Calculated properties

## oxygen–lutetium neutral-atom pair in isolation, lowest electronic state identified
scalar-relativistic r²SCAN results
highest occupied one-electron energy level at an internuclear separation of 0.2 Å: -5.60 eV
highest occupied one-electron energy level at an internuclear separation of 0.25 Å: -5.51 eV
highest occupied one-electron energy level at an internuclear separation of 0.3 Å: -4.45 eV
highest occupied one-electron energy level at an internuclear separation of 0.35 Å: -3.05 eV
highest occupied one-electron energy level at an internuclear separation of 0.4 Å: -3.66 eV
highest occupied one-electron energy level at an internuclear separation of 0.45 Å: -4.06 eV

## strontium–silver neutral-atom pair in isolation, lowest electronic state identified
scalar-relativistic r²SCAN results
highest occupied one-electron energy level at an internuclear separation of 2.2 Å: -3.08 eV
highest occupied one-electron energy level at an internuclear separation of 2.4 Å: -3.15 eV
highest occupied one-electron energy level at an internuclear separation of 2.6 Å: -3.23 eV

## cesium–thallium neutral-atom pair in isolation, lowest electronic state identified
scalar-relativistic r²SCAN results
highest occupied one-electron energy level at an internuclear separation of 1.5 Å: -3.30 eV
highest occupied one-electron energy level at an internuclear separation of 1.6 Å: -3.24 eV
highest occupied one-electron energy level at an internuclear separation of 1.8 Å: -3.09 eV
highest occupied one-electron energy level at an internuclear separation of 2 Å: -2.93 eV
highest occupied one-electron energy level at an internuclear separation of 2.2 Å: -2.78 eV
highest occupied one-electron energy level at an internuclear separation of 2.4 Å: -2.66 eV

## tellurium–barium neutral-atom pair in isolation, lowest electronic state identified
scalar-relativistic r²SCAN results
highest occupied one-electron energy level at an internuclear separation of 2.4 Å: -3.64 eV
highest occupied one-electron energy level at an internuclear separation of 2.6 Å: -3.88 eV

## strontium–palladium neutral-atom pair in isolation, lowest electronic state identified
scalar-relativistic r²SCAN results
highest occupied one-electron energy level at an internuclear separation of 1.3 Å: -3.25 eV
highest occupied one-electron energy level at an internuclear separation of 1.4 Å: -3.26 eV
highest occupied one-electron energy level at an internuclear separation of 1.5 Å: -3.31 eV
highest occupied one-electron energy level at an internuclear separation of 1.6 Å: -3.37 eV
highest occupied one-electron energy level at an internuclear separation of 1.8 Å: -3.53 eV
highest occupied one-electron energy level at an internuclear separation of 2 Å: -3.67 eV

## an isolated pair of neutral Ni and Br atoms, lowest electronic state found
scalar-relativistic r²SCAN results
highest occupied one-electron energy level at an internuclear separation of 0.6 Å: -2.31 eV
highest occupied one-electron energy level at an internuclear separation of 0.7 Å: -2.21 eV
highest occupied one-electron energy level at an internuclear separation of 0.8 Å: -4.72 eV
highest occupied one-electron energy level at an internuclear separation of 0.9 Å: -5.52 eV
highest occupied one-electron energy level at an internuclear separation of 1 Å: -6.19 eV
highest occupied one-electron energy level at an internuclear separation of 1.1 Å: -5.96 eV

## fluorine–scandium neutral-atom pair in isolation, lowest electronic state identified
scalar-relativistic r²SCAN results
highest occupied one-electron energy level at an internuclear separation of 0.9 Å: -2.29 eV
highest occupied one-electron energy level at an internuclear separation of 1 Å: -1.93 eV
highest occupied one-electron energy level at an internuclear separation of 1.1 Å: -3.55 eV
highest occupied one-electron energy level at an internuclear separation of 1.2 Å: -3.66 eV
highest occupied one-electron energy level at an internuclear separation of 1.3 Å: -3.80 eV
highest occupied one-electron energy level at an internuclear separation of 1.4 Å: -3.93 eV

## nitrogen–antimony neutral-atom pair in isolation, lowest electronic state identified
scalar-relativistic r²SCAN results
highest occupied one-electron energy level at an internuclear separation of 1.6 Å: -6.62 eV
highest occupied one-electron energy level at an internuclear separation of 1.8 Å: -6.98 eV

## an isolated pair of neutral Na and Ge atoms, lowest electronic state found
scalar-relativistic r²SCAN results
highest occupied one-electron energy level at an internuclear separation of 0.45 Å: -5.34 eV
highest occupied one-electron energy level at an internuclear separation of 0.5 Å: -5.94 eV
highest occupied one-electron energy level at an internuclear separation of 0.6 Å: -5.40 eV
highest occupied one-electron energy level at an internuclear separation of 0.7 Å: -5.00 eV
highest occupied one-electron energy level at an internuclear separation of 0.8 Å: -4.31 eV
highest occupied one-electron energy level at an internuclear separation of 0.9 Å: -4.02 eV

## scandium–manganese neutral-atom pair in isolation, lowest electronic state identified
scalar-relativistic r²SCAN results
highest occupied one-electron energy level at an internuclear separation of 0.2 Å: -3.62 eV
highest occupied one-electron energy level at an internuclear separation of 0.25 Å: -3.18 eV
highest occupied one-electron energy level at an internuclear separation of 0.3 Å: -4.26 eV
highest occupied one-electron energy level at an internuclear separation of 0.35 Å: -4.03 eV
highest occupied one-electron energy level at an internuclear separation of 0.4 Å: -3.76 eV
highest occupied one-electron energy level at an internuclear separation of 0.45 Å: -3.52 eV

## nickel–technetium neutral-atom pair in isolation, lowest electronic state identified
scalar-relativistic r²SCAN results
highest occupied one-electron energy level at an internuclear separation of 1.3 Å: -4.15 eV
highest occupied one-electron energy level at an internuclear separation of 1.4 Å: -4.04 eV
highest occupied one-electron energy level at an internuclear separation of 1.5 Å: -3.72 eV
highest occupied one-electron energy level at an internuclear separation of 1.6 Å: -4.16 eV
highest occupied one-electron energy level at an internuclear separation of 1.8 Å: -4.33 eV
highest occupied one-electron energy level at an internuclear separation of 2 Å: -4.24 eV

## argon–lead neutral-atom pair in isolation, lowest electronic state identified
scalar-relativistic r²SCAN results
highest occupied one-electron energy level at an internuclear separation of 0.3 Å: -4.38 eV
highest occupied one-electron energy level at an internuclear separation of 0.35 Å: -3.88 eV
highest occupied one-electron energy level at an internuclear separation of 0.4 Å: -3.65 eV
highest occupied one-electron energy level at an internuclear separation of 0.45 Å: -1.85 eV
highest occupied one-electron energy level at an internuclear separation of 0.5 Å: -2.95 eV
highest occupied one-electron energy level at an internuclear separation of 0.6 Å: -3.54 eV

## isolated neutral Rb–Rb atom pair, lowest electronic state identified
scalar-relativistic r²SCAN results
highest occupied one-electron energy level at an internuclear separation of 1.3 Å: -2.62 eV
highest occupied one-electron energy level at an internuclear separation of 1.4 Å: -3.52 eV
highest occupied one-electron energy level at an internuclear separation of 1.5 Å: -3.20 eV
highest occupied one-electron energy level at an internuclear separation of 1.6 Å: -3.01 eV
highest occupied one-electron energy level at an internuclear separation of 1.8 Å: -2.83 eV
highest occupied one-electron energy level at an internuclear separation of 2 Å: -2.75 eV

## an isolated pair of neutral Cs and Pb atoms, lowest electronic state found
scalar-relativistic r²SCAN results
highest occupied one-electron energy level at an internuclear separation of 2.6 Å: -2.71 eV
highest occupied one-electron energy level at an internuclear separation of 2.8 Å: -2.90 eV
highest occupied one-electron energy level at an internuclear separation of 3 Å: -3.04 eV

## scandium–cobalt neutral-atom pair in isolation, lowest electronic state identified
scalar-relativistic r²SCAN results
highest occupied one-electron energy level at an internuclear separation of 0.2 Å: -2.15 eV
highest occupied one-electron energy level at an internuclear separation of 0.25 Å: -5.55 eV
highest occupied one-electron energy level at an internuclear separation of 0.3 Å: -5.40 eV
highest occupied one-electron energy level at an internuclear separation of 0.35 Å: -4.98 eV
highest occupied one-electron energy level at an internuclear separation of 0.4 Å: -4.82 eV
highest occupied one-electron energy level at an internuclear separation of 0.45 Å: -4.09 eV

## copper–barium neutral-atom pair in isolation, lowest electronic state identified
scalar-relativistic r²SCAN results
highest occupied one-electron energy level at an internuclear separation of 2.2 Å: -2.80 eV
highest occupied one-electron energy level at an internuclear separation of 2.4 Å: -2.85 eV

## arsenic–cadmium neutral-atom pair in isolation, lowest electronic state identified
scalar-relativistic r²SCAN results
highest occupied one-electron energy level at an internuclear separation of 0.7 Å: -2.19 eV
highest occupied one-electron energy level at an internuclear separation of 0.8 Å: -3.71 eV
highest occupied one-electron energy level at an internuclear separation of 0.9 Å: -6.45 eV
highest occupied one-electron energy level at an internuclear separation of 1 Å: -6.27 eV
highest occupied one-electron energy level at an internuclear separation of 1.1 Å: -6.17 eV
highest occupied one-electron energy level at an internuclear separation of 1.2 Å: -5.91 eV

## iron–copper neutral-atom pair in isolation, lowest electronic state identified
scalar-relativistic r²SCAN results
highest occupied one-electron energy level at an internuclear separation of 1.2 Å: -3.99 eV
highest occupied one-electron energy level at an internuclear separation of 1.3 Å: -3.85 eV
highest occupied one-electron energy level at an internuclear separation of 1.4 Å: -3.94 eV
highest occupied one-electron energy level at an internuclear separation of 1.5 Å: -4.00 eV
highest occupied one-electron energy level at an internuclear separation of 1.6 Å: -4.05 eV
highest occupied one-electron energy level at an internuclear separation of 1.8 Å: -4.16 eV

## yttrium–rhodium neutral-atom pair in isolation, lowest electronic state identified
scalar-relativistic r²SCAN results
highest occupied one-electron energy level at an internuclear separation of 0.7 Å: -2.43 eV
highest occupied one-electron energy level at an internuclear separation of 0.8 Å: -3.08 eV
highest occupied one-electron energy level at an internuclear separation of 0.9 Å: -3.36 eV
highest occupied one-electron energy level at an internuclear separation of 1 Å: -3.42 eV
highest occupied one-electron energy level at an internuclear separation of 1.1 Å: -3.39 eV
highest occupied one-electron energy level at an internuclear separation of 1.2 Å: -3.37 eV

## nitrogen–cobalt neutral-atom pair in isolation, lowest electronic state identified
scalar-relativistic r²SCAN results
highest occupied one-electron energy level at an internuclear separation of 0.4 Å: -5.81 eV
highest occupied one-electron energy level at an internuclear separation of 0.45 Å: -5.62 eV
highest occupied one-electron energy level at an internuclear separation of 0.5 Å: -4.19 eV
highest occupied one-electron energy level at an internuclear separation of 0.6 Å: -3.75 eV
highest occupied one-electron energy level at an internuclear separation of 0.7 Å: -3.67 eV
highest occupied one-electron energy level at an internuclear separation of 0.8 Å: -3.66 eV

## fluorine–cadmium neutral-atom pair in isolation, lowest electronic state identified
scalar-relativistic r²SCAN results
highest occupied one-electron energy level at an internuclear separation of 0.2 Å: -4.84 eV
highest occupied one-electron energy level at an internuclear separation of 0.25 Å: -4.99 eV
highest occupied one-electron energy level at an internuclear separation of 0.3 Å: -4.89 eV
highest occupied one-electron energy level at an internuclear separation of 0.35 Å: -4.25 eV
highest occupied one-electron energy level at an internuclear separation of 0.4 Å: -3.65 eV
highest occupied one-electron energy level at an internuclear separation of 0.45 Å: -3.40 eV

## ruthenium–gold neutral-atom pair in isolation, lowest electronic state identified
scalar-relativistic r²SCAN results
highest occupied one-electron energy level at an internuclear separation of 0.4 Å: -4.13 eV
highest occupied one-electron energy level at an internuclear separation of 0.45 Å: -3.84 eV
highest occupied one-electron energy level at an internuclear separation of 0.5 Å: -4.60 eV
highest occupied one-electron energy level at an internuclear separation of 0.6 Å: -4.43 eV
highest occupied one-electron energy level at an internuclear separation of 0.7 Å: -4.72 eV
highest occupied one-electron energy level at an internuclear separation of 0.8 Å: -4.67 eV

## an isolated pair of neutral Ru and Cd atoms, lowest electronic state found
scalar-relativistic r²SCAN results
highest occupied one-electron energy level at an internuclear separation of 0.35 Å: -4.78 eV
highest occupied one-electron energy level at an internuclear separation of 0.4 Å: -5.02 eV
highest occupied one-electron energy level at an internuclear separation of 0.45 Å: -4.94 eV
highest occupied one-electron energy level at an internuclear separation of 0.5 Å: -5.25 eV
highest occupied one-electron energy level at an internuclear separation of 0.6 Å: -5.26 eV
highest occupied one-electron energy level at an internuclear separation of 0.7 Å: -4.76 eV

## neon–phosphorus neutral-atom pair in isolation, lowest electronic state identified
scalar-relativistic r²SCAN results
highest occupied one-electron energy level at an internuclear separation of 0.35 Å: -4.50 eV
highest occupied one-electron energy level at an internuclear separation of 0.4 Å: -4.51 eV
highest occupied one-electron energy level at an internuclear separation of 0.45 Å: -4.51 eV
highest occupied one-electron energy level at an internuclear separation of 0.5 Å: -4.57 eV
highest occupied one-electron energy level at an internuclear separation of 0.6 Å: -4.93 eV
highest occupied one-electron energy level at an internuclear separation of 0.7 Å: -3.91 eV